DFT results

formula; space group; case; theory; result
Cs2NaNbOF5; I4mm; -; r²SCAN; cell volume per atom 17.4 Å3/atom
hexagonal GaNbCN; No. 187; in the ScNbCN lattice; rVV10; calculated band gap 0.00 eV